DFT (PBEsol) run on interstitial carbon impurity at the Σ9 (114)[1-10] symmetric tilt grain boundary in body-centred cubic molybdenum, one C atom per 0.21 nm² of boundary, pulled along its normal at 0 K with the lateral lattice held, 36-site bicrystal 4.5 Å across at its narrowest with boundaries 14 Å apart, strain counted from the clean bicrystal's length, tension positive finished: normal stress σ at a strain of 18% = 38.5 GPa, normal stress σ at a strain of 18.75% = 38.9 GPa
r2SCAN meta-GGA run on Te in place of Cu at a Σ5 symmetric tilt grain boundary in FCC Cu (boundary plane (310), tilt axis [001]), one Te atom per 0.20 nm² of boundary, pulled along its normal at 0 K with the lateral lattice held, 40-site bicrystal 3.6 Å across at its narrowest with boundaries 12 Å apart, strain counted from the clean bicrystal's length, tension positive finished: normal stress σ at a strain of 0% = -7.1 GPa, normal stress σ at a strain of 3% = -1.5 GPa, normal stress σ at a strain of 6% = 3.2 GPa, normal stress σ at a strain of 9% = 7.1 GPa, normal stress σ at a strain of 12% = 9.1 GPa, normal stress σ at a strain of 15% = 10.2 GPa
r2SCAN meta-GGA run on Cd in place of Al at a Σ5 symmetric tilt grain boundary in FCC Al (boundary plane (210), tilt axis [001]), one Cd atom per 0.18 nm² of boundary, pulled along its normal at 0 K with the lateral lattice held, 32-site bicrystal 4.0 Å across at its narrowest with boundaries 15 Å apart, strain counted from the clean bicrystal's length, tension positive finished: normal stress σ at a strain of 14.25% = 8.0 GPa